crystal & space group & case & method & remark & ⁶⁹Ga isotropic hyperfine coupling [MHz] & b(⁶⁹Ga) (axial hf term, A∥ = a + 2b) [MHz] \\
\hline
wurtzite GaN & P63mc & Mn on Ga's site next to Sc on Ga's site, charge +2, spin 1, about Cs symmetry, nucleus: Ga with 4 N at 1.92 to 2.06 Å, 3.27 Å from the atom with the most spin, mean of 2 alike & DD-PBE0 on HSE06 geometries & the isotropic part lacks core polarization & 25.4 & 1.62 \\